Computed values

Within PBE, Li2ZnCdP2 [P-4m2] (+2% uniaxial strain along [100], other dimensions held) is found to have a lowest Γ-point phonon frequency excluding acoustic modes (imaginary reported as negative) of 81.56 cm-1. WMoO4 [P-6m2] (at 4 GPa) was studied in rev-vdW-DF2, where its calculated smallest direct gap equals 1.265 eV. Within LDA, Al2PAs [P3m1] (-3% uniaxial strain along [0001]) is found to have a calculated Eg of 1.50 eV. Within MACE-MPA-0 (machine-learned potential), SnMg4O5 [R-3m, No. 166] is found to have an elastic stiffness coefficient c44 of 26.74 GPa, a ν (Hill average) of 0.322, a longitudinal wave speed cL in a polycrystal of 6.845 km/s, a polycrystalline transverse sound velocity of 3.509 km/s and a θD from the mean sound velocity of 527.6 K. Ru2NbTa [P4mm, No. 99] was studied in PBEsol, where its N(E) within ~0.4 eV of EF equals 0.854 states/eV per atom. Within PBEsol, BiAlSn2O6 [Fm-3m, No. 225] is found to have a calculated Eg of 0.00 eV. Within PET-OMat-S (machine-learned potential), wurtzite boron monoarsenide [P6_3mc, No. 186] is found to have a lowest Γ-point phonon frequency excluding acoustic modes (imaginary reported as negative) of 129.4 cm-1. Within PBEsol, a nanosheet of GaS (gallium monosulfide) is found to have a conduction band minimum below the vacuum level of 3.84 eV.